Calculated properties

compound & space group & case & method & remark & result \\
\hline
CrWGe₂Si₂ & Amm2 & +1% biaxial strain parallel to (100) & MACE-MPA-0 (machine-learned potential) & - & E_strain 3.612 meV per atom; direction-averaged in-plane stress σip (positive for tension) 4.005 GPa \\
ScLuAl2O6 & P-3m1 & +0.75% shear strain between [0001] and [1-100] & PET-OMat-S+D3(BJ) (machine-learned potential) & - & E_strain 0.269 meV per atom; shear stress τ 1.044 GPa \\
CuPt-ordered Ga₀.₅Al₀.₅As & - & -2.25% strain applied along the [0001] axis & DFT-PBE & - & E_strain 4.921 meV per atom; uniaxial stress (tension positive) -2.776 GPa \\
TiSi & Cmmm & +3% biaxial strain parallel to (100) & vdW-DF2 & doubtful & E_strain 13.90 meV per atom \\
ordered Sn₀.₃₇₅Ge₀.₆₂₅ & Cm & shear strain of +4.5% between the [010] and [100] directions & GFN1-xTB (tight binding) & - & E_strain -5.267 meV per atom; shear stress τ 1.274 GPa \\
CdSnSbBi & Pmm2 & -1% biaxial strain parallel to (100) & DFT (LDA) & doubtful: it relaxed to a cell whose proportions differ from the given one's by over 8% & E_strain 0.998 meV per atom; direction-averaged in-plane stress σip (positive for tension) -0.643 GPa \\
GeBi₂Te₄ & - & two-dimensional structure, biaxially strained in plane by +3% & DFT-PBEsol & - & E_strain 12.61 meV per atom; avg. in-plane σ2D (tension > 0) 2.772 N/m \\
trigonal Te & - & -1.5% biaxial strain parallel to (0001) & PBE+D3(BJ) & - & E_strain 2.141 meV per atom; direction-averaged in-plane stress σip (positive for tension) -0.745 GPa \\
ZrHf₃CN₃ & R3m & +1% strain applied along the [0001] axis & PET-OMat-S (machine-learned potential) & - & E_strain 1.154 meV per atom; uniaxial stress (tension positive) 3.098 GPa \\
ordered In₀.₂₅Ga₀.₂₅Al₀.₅P & R3m & -2% biaxial strain parallel to (0001) & GFN1-xTB (tight binding) & - & E_strain 8.553 meV per atom; direction-averaged in-plane stress σip (positive for tension) -3.103 GPa \\
ordered Cs₀.₅Rb₂.₅AuGe₄ & Pmm2 & -2.4% biaxial strain parallel to (001) & SevenNet-l3i5+D3(BJ) (machine-learned potential) & - & E_strain 3.095 meV per atom; direction-averaged in-plane stress σip (positive for tension) -0.674 GPa \\
Ni2GaBi & Pmn21 & +1.6% biaxial strain in the (001) plane, other dimensions held & MACE-MPA-0 (machine-learned potential) & - & E_strain 4.720 meV per atom; direction-averaged in-plane stress σip (positive for tension) 2.813 GPa \\
PdTiGe & P-62m & -0.5% biaxial strain parallel to (0001) & SevenNet-0 (machine-learned potential) & - & E_strain 0.249 meV per atom; direction-averaged in-plane stress σip (positive for tension) -0.503 GPa \\
CrCoS₂Br₂ & - & two-dimensional structure, biaxially strained in plane by -1.6% & PET-OMat-S (machine-learned potential) & - & E_strain 4.412 meV per atom; avg. in-plane σ2D (tension > 0) -1.699 N/m \\
K3SbTe4 & R3c & -1.6% uniaxial strain along [11-20] & MACE-MPA-0 (machine-learned potential) & doubtful & E_strain 0.206 meV per atom; uniaxial stress (tension positive) -0.093 GPa \\
ordered CuIn₀.₅Ga₀.₅O₂ & C2/m & +1% strain applied along the [001] axis & DFT-r2SCAN & - & E_strain 0.685 meV per atom; uniaxial stress (tension positive) 1.794 GPa \\
ideal beta-cristobalite GeO2 & Fd-3m & +2% biaxial strain in the (110) plane, other dimensions held & DFT-PBEsol & doubtful & E_strain 13.26 meV per atom \\
SnW₂TaSe₃S₅ & P3m1 & +0.8% biaxial strain parallel to (0001) & rev-vdW-DF2 & doubtful: it includes the strain energy of another functional's geometry & E_strain -0.726 meV per atom \\
Al₄Cu₂NiPt & Pmmm & -1% biaxial strain parallel to (001) & MACE-MPA-0 (machine-learned potential) & doubtful: it relaxed to a cell whose proportions differ from the given one's by over 8% & E_strain 0.982 meV per atom; direction-averaged in-plane stress σip (positive for tension) -1.137 GPa \\
NiCo₂Fe₃ & P4/mmm & +1% biaxial strain parallel to (100), zero out-of-plane strain & MACE-MPA-0 (machine-learned potential) & - & E_strain 2.915 meV per atom; direction-averaged in-plane stress σip (positive for tension) 3.926 GPa \\
Li2FeCoP2 & P-4m2 & +0.5% biaxial strain in the (001) plane & DFT-PBE & - & E_strain 0.358 meV per atom; direction-averaged in-plane stress σip (positive for tension) 1.181 GPa \\
Sc2VN3 & P-3m1 & +1.2% uniaxial strain along [11-20] & PET-OMAD-S (machine-learned potential) & - & E_strain 1.753 meV per atom; uniaxial stress (tension positive) 4.623 GPa \\
HfOS & P213 & -0.75% biaxial strain in the (001) plane & PET-MAD-S 1.6+D3(BJ) (machine-learned potential) & - & E_strain 1.351 meV per atom; direction-averaged in-plane stress σip (positive for tension) -1.908 GPa \\
rhombohedral GeTe & - & +1.5% [11-20] uniaxial strain, lateral dimensions fixed & DFT-PBEsol & - & E_strain 1.787 meV per atom; uniaxial stress (tension positive) 1.519 GPa \\
α-GeS & - & +3% biaxial strain parallel to (100) & DFT (LDA) & - & E_strain 11.71 meV per atom; direction-averaged in-plane stress σip (positive for tension) 3.012 GPa \\
SnGeO4 & - & sheet, -0.8% uniaxial strain along a shortest lattice vector & DFT-PBEsol & - & E_strain 0.813 meV per atom; uniaxial membrane stress (negative in compression) -1.115 N/m \\
GeSi₂O₆ & C2 & -2.4% biaxial strain parallel to (001), zero out-of-plane strain & PET-OMAD-S (machine-learned potential) & - & E_strain 3.931 meV per atom; direction-averaged in-plane stress σip (positive for tension) -2.094 GPa \\
Zn₅CdS₅Se & P3m1 & +2% biaxial strain parallel to (11-20), zero out-of-plane strain & Stillinger-Weber (force field) & - & E_strain 8.996 meV per atom; direction-averaged in-plane stress σip (positive for tension) 3.233 GPa \\
Zn₂MgO₃ & P3m1 & -3% biaxial strain parallel to (10-10) & DFT (LDA) & - & E_strain 10.79 meV per atom; direction-averaged in-plane stress σip (positive for tension) -4.840 GPa \\
monoclinic BiBaO₃ & C2/m & +2.4% biaxial strain parallel to (010), zero out-of-plane strain & DFT-r2SCAN & - & E_strain 14.94 meV per atom; direction-averaged in-plane stress σip (positive for tension) 6.011 GPa \\
Pb2SnSeTe2 & Imm2 & -1.6% biaxial strain in the (010) plane & CHGNet 0.3.0 (machine-learned potential) & - & E_strain 2.117 meV per atom; direction-averaged in-plane stress σip (positive for tension) -0.722 GPa \\
Al₃Sc₄N₇ & R-3m & -3% biaxial strain parallel to (0001) & PET-MAD-S 1.6 (machine-learned potential) & - & E_strain 32.71 meV per atom; direction-averaged in-plane stress σip (positive for tension) -18.55 GPa \\